Calculated properties

compound & space group & method & elastic stiffness c44 [GPa] & Voigt-Reuss-Hill Poisson ratio ν$_{VRH}$ & isotropic aggregate V$_{P}$ [km/s] & shear sound speed (polycrystalline) [km/s] & elastic-constant Debye temperature T$_{D}$ [K] \\
\hline
Nb$_{2}$Ru & I4/mmm & PET-OMAD-S (machine-learned potential) & 62.94 & 0.375 & 5.355 & 2.394 & 317.7 \\